With optB86b-vdW on r²SCAN geometries, we obtain for Ti migration by the vacancy mechanism in NiSi (space group Pnma) (on Ni's site, paired with a vacancy of Ni, axes b < a < c, rich limits set by the pure elements or spontaneous vacancies, ignoring other compounds) (remark: the same calculation in r2SCAN missed its lab check; an upper bound; diffusion in real samples may be far faster) an activation energy of diffusion with equilibrium vacancies (Ni-rich) of 3.81 eV and an activation energy of diffusion with equilibrium vacancies (Si-rich) of 2.83 eV. With r²SCAN with spin–orbit coupling + Boltzmann transport with a constant mean free path, we obtain for BaCu₂Sb₂ (space group P4/nmm, no. 129) (r2SCAN structure) (remark: the same calculation in r2SCAN missed its lab check; so anisotropic that a polycrystal's value can lie far from the mean) an ordinary weak-field Hall coefficient at 295 K (negative if electron-like) (field along a) of 7.48 ×10⁻¹⁰ m³/C, an ordinary weak-field Hall coefficient at 295 K (negative if electron-like) (field along c) of 2.34 ×10⁻¹⁰ m³/C and an ordinary weak-field Hall coefficient at 295 K (negative if electron-like) (averaged over directions) of 5.76 ×10⁻¹⁰ m³/C. With r²SCAN+rVV10, we obtain for a Si atom (bonded to N and 3 C) of intact adsorbed SiMe3(NEt2) on Ru(0001)-p(2×2)-O (θ = 1/4, hcp sites) (coverage 0.99 per nm²) a bond length Si-N of 1.74 Å, a shortest bond length Si-C of 1.86 Å, a longest bond length Si-C of 1.89 Å and a height above the adsorbate-free surface's top heavy atom of 2.9 Å. Calculations on a Zn atom (bonded to 4 O at 1.90 to 2.05 Å) in reduced-density amorphous InGaZnO₄ (ρ = 4.75 g cm⁻³) (defect-free, quenched sample 7) with r²SCAN with semicore states (remark: such values missed their lab check; a learned potential made the glass) yield a quadrupole coupling C_Q of ⁶⁷Zn of 24.3 MHz. Calculations on the gas-phase reaction Cd(OiPr)2 → Cd(OiPr) + OiPr with a collision-limit estimate on ωB97M(2)//PBE0-D3(BJ) (remark: not checked against measurements) yield a log10 of an upper bound on the high-pressure rate constant in s⁻¹ (200 °C) of -12.9, a log10 of an upper bound on the high-pressure rate constant in s⁻¹ (300 °C) of -7.2 and a log10 of an upper bound on the high-pressure rate constant in s⁻¹ (400 °C) of -3.1. Calculations on SiH₃SiHSiH₃ on Si-terminated tetragonal MoSi₂(112) with 12.1 preadsorbed O atoms per nm² (1.24 nm² cell) with optB88-vdW//rev-vdW-DF2 (remark: the same calculation in rev-vdW-DF2 missed its lab check on clean surfaces; the surface itself rearranges; the layer has a lower arrangement that the search missed; may include a further rebuilding of the surface) yield a formation energy (against SiH4(g) and H2(g)) of -0.74 eV and a change in adsorption energy from the clean surface (positive if weaker) of 0.38 eV. Calculations on Co on the Hf site (Co_Hf) in monoclinic hafnium dioxide (space group P2₁/c, no. 14) (charge -1, spin 2, about C1 symmetry, nucleus: O with 1 Co at 1.93 Å and 2 Hf at 2.07 to 2.12 Å, 1.93 Å from the atom with the most spin) with r²SCAN on HSE06 geometries yield a quadrupole coupling eQVzz/h of ¹⁷O of -2.39 MHz and a net spin on the atom (in its Voronoi cell) of 0.208 electrons. Calculations on the reaction C2H3O* → CH3* + CO* at a full inhibitor layer of acetic acid (bound by AcOH → C2H3O* + O* + ½ H2; 3.9 per nm²) on clean molybdenum (110) surface (1.54 nm² cell) with optB88-vdW//r²SCAN+rVV10 (remark: r2SCAN+rVV10 missed its lab check on layers' densities and losses; the products may lie far above their lowest places) yield a reaction energy (to the adsorbed products) of 0.97 eV. With ωB97X-D3(BJ), we obtain for gaseous Pt(PF3)3⁺ (doublet, cation of: tris(trifluorophosphine)platinum) a zero-point energy of 0.902 eV. Calculations on a single gas-phase pair of neutral Co and Pt atoms (lowest electronic state found, classical scattering by the repulsive part of the potential, by centre-of-mass energy) with scalar-relativistic PBE0 (remark: not checked against measurements) yield a momentum-transfer cross section (at 100 eV) of 4.18 Å², a momentum-transfer cross section (at 300 eV) of 2.73 Å², a momentum-transfer cross section (at 1000 eV) of 1.59 Å² and a momentum-transfer cross section (at 3000 eV) of 0.896 Å². Calculations on a free-standing brookite TiO₂(210) slab with 4 cation layers (indexed on a 9.2 × 5.4 × 5.1 Å cell, bare) with r²SCAN+rVV10 (remark: not checked against measurements) yield a mean cation Bader charge in cation layer 1 (counted from the surface, mean of both faces) of 2.30 e and a mean cation Bader charge in cation layer 2 (counted from the surface, mean of both faces) of 2.35 e. With r²SCAN+rVV10, we obtain for the ligand transfer F* + Ga(CH3)3 → CH3* + GaF(CH3)2, which hands CH3 to a top Ga atom (originally bonded to 3 F and 2 O) on β-Ga₂O₃(010) slab with a fluorinated surface holding 11.6 F per nm² (1.37 nm² cell) (remark: not checked against measurements; the product has a lower form; the surface is metastable, as it has a lower form) a reaction energy (from the separated reactants to the separated products) of 0.33 eV and a desorption energy of the gaseous product of 2.93 eV. With rev-vdW-DF2, we obtain for Ni(iPr-dad)2 adsorbed on Si-terminated NiSi2(111) (iPr-dad: 1,4-diisopropyl-1,4-diazabutadiene) a shortest bond from adsorbate C to surface Si of 2.28 Å, a longest C-C bond length within the adsorbate of 1.53 Å, a longest Ni-N bond length within the adsorbate of 1.95 Å and a longest C-N bond length within the adsorbate of 1.47 Å. With RPBE-D3//r²SCAN+rVV10, we obtain for AlMe2Cl adsorbed on amorphous SiO2 with 4.1 OH per nm² (coverage 0.69 per nm², intact) (remark: the same calculation in r2SCAN+rVV10 missed its lab check; one small patch, and a learned potential made the glass; counts from the monomer, though the vapour can be largely dimers; the surface is metastable, as it has a lower form) an adsorption energy (negative if bound) of -1.27 eV. Calculations on adsorbed Si₅H₁₂ on hydroxylated alpha-Al₂O₃(0001), 15.3 bridging OH/nm² (coverage 0.73 per nm², intact) with r²SCAN+rVV10 yield a deformation energy of the surface of 0.01 eV, a deformation energy of the adsorbate of 0.13 eV, an interaction energy of the deformed adsorbate and surface of -0.65 eV and a nonlocal dispersion term of the adsorption energy of -0.43 eV. With HSE06 on r²SCAN geometries, we obtain for an O atom (of a hydroxyl; neighbours Zn at 2.14 Å (which has 5 O), In at 2.17 Å (6 O), In at 2.22 Å (6 O); H at 0.980 Å; 0.98 Å from the defect) at interstitial H (charge +1; as a hydroxyl; nearest metals In at 2.6 Å, In at 2.6 Å, Zn at 2.7 Å, Zn at 2.8 Å and Zn at 3.0 Å) in amorphous InZnO_x (In/Zn = 2/1) (remark: such values missed their lab check; a learned potential made the glass; includes a lasting rearrangement of the glass) a quadrupole coupling C_Q of ¹⁷O of -5.32 MHz and a field-gradient asymmetry η of 0.67. With r²SCAN-D4//PBE0-D3(BJ), we obtain for the gas-phase reaction AlMe2Br → AlMeBr + Me (remark: not checked against measurements) a bond dissociation enthalpy at 298 K of 317.1 kJ/mol. Calculations on the CH₃C(O)CHC(CH₂)O* + O* → CH₂C(O)CHC(CH₂)O* + OH* step on the (111) surface of Rh with rev-vdW-DF2 (remark: not checked against measurements) yield a reaction energy (each species adsorbed separately) of -0.11 eV. Calculations on the aqueous cleavage of the Ge-H bond of GeH(GeH3)2-H (a cluster model of germanium) by water (helped by H3PO4) (3 further explicit waters, etchant at 1 mol/L, direct path with no adduct) with ωB97M-V/C-PCM//B3LYP-D4 (remark: this method missed its lab check; ωB97M-V's barriers for Ge and SiGe are far above those from measured etch rates) yield a Gibbs energy barrier at 25 °C (largest rise from the reactants or any minimum reached first) of 174.5 kJ/mol and a log10 of the Eyring rate per bond in s⁻¹ (25 °C, 1 mol/L of etchant) of -17.8. Calculations on a defect pair of a vacancy on the Al sublattice and Y on the Al site (V_Al–Y_Al) in wurtzite aluminium nitride (space group P6₃mc, no. 186) (net spin 2 μB at charge +1 and 3 μB at charge 0, in a metastable form at charge +1) with HISS (remark: the same atoms are lower as another defect; may be a broken-symmetry spin state; the spin is unsure; such values missed their lab check) yield a vertical emission energy if radiative (electron capture at charge +1) of 4.54 eV, a vertical photoionization energy (electron release from charge 0) of 6.23 eV, a vertical emission energy if radiative (hole capture at charge 0) of 0.39 eV and a vertical photoionization energy (hole release from charge +1) of 2.08 eV. With rev-vdW-DF2//r²SCAN+rVV10, we obtain for the reaction Cl* + H* → HCl(g) (recombinative desorption) at the two atoms of one dimer (Si-Cl and Si-H) on otherwise H-covered Si(001)-2×1, calculated in a cell of four dimers (1.18 nm² cell) (remark: not checked against measurements) a reaction energy (to the separated products) of 2.82 eV. With LC-ωPBE-D3(BJ)/SMD//B3LYP-D4, we obtain for Si–C scission (cluster: SiF₃-CH₃, model for: low-k OSG, etchant: aq. OH⁻) (1 further explicit water, etchant at 1 mol/L, associative path) (remark: this method missed its lab check; with so few waters the separated reactants lie too high, so the etchant seems too reactive) a Gibbs energy barrier at 25 °C (largest rise from the reactants or any minimum reached first) of 144.9 kJ/mol and a log10 of the Eyring rate per bond in s⁻¹ (25 °C, 1 mol/L of etchant) of -12.6. With r²SCAN-D4//ωB97X-D3(BJ), we obtain for e + WH₂Cl₄ → H + WHCl₄+ + 2e (dissociative ionization, gas phase) (remark: not checked against measurements) a thermochemical threshold energy at 0 K of 9.99 eV. Calculations on Ta(CH₃O)(NH)* → Ta(CH₃OH)N* on the N-terminated ε-TaN(101̄1) surface with rev-vdW-DF2 yield a N-H distance in the transition state (breaking bond) of 1.42 Å, a O-H distance in the transition state (forming bond) of 1.17 Å, a magnitude of the transition state's imaginary frequency (rigid slab) of 1093 cm-1, a net Bader charge on the adsorbate in the transition state of -0.01 e and a zero-point correction to the forward barrier of -0.11 eV. Calculations on layer of O adatoms on the (110) surface of NiAl with mixed Al-Ni termination (0.94 nm² cell) with optB88-vdW//rev-vdW-DF2 (remark: not checked against measurements; the surface itself rearranges; at best metastable in rev-vdW-DF2; may be far too high, as forms that rebuild the surface were set aside) yield a mean formation energy per adsorbate (14.9 per nm², against O2(g)) of -3.45 eV. With r2SCAN meta-GGA, we obtain for H interstitial in an amorphous In-Ga mixed oxide (In:Ga = 1:5 by moles of metal) (charge 0, with H bonded to Ga at 2.18 Å, and 2.31 Å from the nearest O) (remark: a learned potential made the glass) a Bader charge of H of -0.02 e. Calculations on GaAs (F-43m) with Si replacing 3.12% of the Ga atoms (6.9×10²⁰ cm⁻³) (periodic array of neutral dopants, at the undoped r2SCAN lattice, no spin-orbit coupling) with r2SCAN meta-GGA (remark: the same calculation in HSE06 missed its lab check; the sampled k-points may miss some valleys) yield a rise of the absorption edge (undoped host with as many electrons in jellium) of 0.791 eV, an optical effective mass (undoped host with as many electrons in jellium) of 0.198 m_e and a unscreened plasma energy (undoped host with as many electrons in jellium) of 2.19 eV. With PBE0-D3(BJ)//ωB97X-D3(BJ), we obtain for the formation of the IrO(OH)⁺/O⁻ ion pair in electron collisions with free IrO₂(OH) molecules (remark: not checked against measurements) a thermochemical threshold energy at 0 K of 12.76 eV. With r²SCAN+rVV10, we obtain for atomic H adsorbed on fluorinated hexagonal La2O3(0001), with 15.0 F per nm² (coverage 0.83 per nm²) (remark: one of several forms of this termination; the surface is metastable, as it has a lower form) a deformation energy of the surface of 1.46 eV, an interaction energy of the deformed adsorbate and surface of -2.24 eV, a nonlocal dispersion term of the adsorption energy of -0.04 eV, a zero-point energy change on adsorption of 0.32 eV and a highest harmonic wavenumber of the adsorbate of 3087 cm-1. With RPBE//rev-vdW-DF2, we obtain for tmeda adsorbed on Ni(111) (tmeda: tetramethylethylenediamine) (remark: the same calculation in rev-vdW-DF2 missed its lab check) an adsorption energy (negative if bound) of 0.47 eV and a formation energy (against CH4(g), NH3(g) and H2(g)) of 7.63 eV. Calculations on 4H-carborundum (space group P6₃mc, no. 186) (4H polytype, quasi-cubic (k) Si site) with HSE06 hybrid DFT yield a distance from Si to C (the 4 nearest C) of 1.88 Å and a stretching force constant between Si and C (the 4 nearest C) of 10.7 eV/Å². With r²SCAN+rVV10//rev-vdW-DF2, we obtain for H₂* + F* → HF* + H* on an Si-terminated tetragonal-phase WSi₂(112) slab (remark: not checked against measurements) a reaction energy (each species adsorbed separately) of 1.00 eV.